First-principles data

IrB2 in Pmmn was studied in hybrid DFT (HSE06), where its theoretical band gap equals 0.00 eV. FeIr3Mn4 in I4/mmm was studied in hybrid DFT (HSE06), where its theoretical band gap equals 0.00 eV.